Computed values

Calculations on LaPd3B in Pm-3m (on the lattice of EuPd3B) with PBEsol yield a computed energy gap of 0.00 eV. With TASK, we obtain for Mg4CdZnS6 in P2/m a computed energy gap of 2.99 eV. With HSE06, we obtain for Rh2AgGe in P4/mmm (P4/mmm order with 67% unlike pairs) a computed energy gap of 0.00 eV. Calculations on Ga2Se3S2 in Cm with LDA yield a computed energy gap of 1.73 eV. With LDA, we obtain for SrIn2SnO6 in R-3 a computed energy gap of 2.24 eV. With PBEsol, we obtain for Li5RuO4 in C2/m a computed energy gap of 0.27 eV. Calculations on AlB2-type tantalum diboride (-0.5% uniaxial strain along [0001]) with WC yield a computed energy gap of 0.00 eV. As measured, unstrained TaB2 (P6/mmm) has a band gap of 0 eV (metallic, no gap). Calculations on TaHf7N4 in P3m1 (+0.8% biaxial strain in the (0001) plane) with AM05 yield a computed energy gap of 0.00 eV. With PBEsol, we obtain for HfTiCoIn in P4mm (+1% uniaxial strain along [110]) a computed energy gap of 0.00 eV. With HSE06, we obtain for Sn3Si4C5 in P3m1 a computed energy gap of 0.00 eV. Calculations on TaPt4Ni4 in I4/mmm with TM yield a computed energy gap of 0.00 eV. With HSE06, we obtain for Cu3AuSn6 in R-3m (-3% uniaxial strain along [0001]) a computed energy gap of 0.00 eV. With LDA, we obtain for Zr2FePd in P4/mmm (spins parallel) a computed energy gap of 0.00 eV. Calculations on Ni5AgIn9 in P31m (+2% biaxial strain in the (0001) plane, other dimensions held) with PBEsol yield a computed energy gap of 0.00 eV. With vdW-DF-cx+U+SOC, we obtain for SbScO3 in R3m a computed energy gap of 3.47 eV. With HSE06, we obtain for BaMg2AsBi in P3m1 (Cm order with 50% unlike pairs) a computed energy gap of 1.12 eV.